Calculated properties

PBEsol predicts that Fe$_6$Al$_2$C [Fm$\bar{3}$m] has a bulk modulus of 190 GPa. r2SCAN+U predicts that SrV4O10 [P-1] has a bulk modulus of 100 GPa.